DFT results

Task: estimate the r2SCAN-D4//ωB97X-D3(BJ) result for dissociative electron attachment to gas-phase ReOCl yielding O⁻ and ReCl (remark: not checked against measurements; a ground state's spin is unsure).
Answer: thermodynamic threshold (T = 0 K) 5.64 eV

Task: estimate the PBEsol (partly with r2SCAN force constants) + T-matrix and Boltzmann transport result for Au on In's site in zinc-blende InP (space group F-43m) (charge -2, no free-carrier scattering, 1e20 defects/cm³) (remark: the same calculation in r2SCAN missed its lab check on dopants that give free carriers; the defect's scattering is probably a little low).
Answer: κ_ph at T = 200 K 26.8 W/m-K, κ_ph at T = 400 K 15.2 W/m-K and κ_ph at T = 600 K 10.4 W/m-K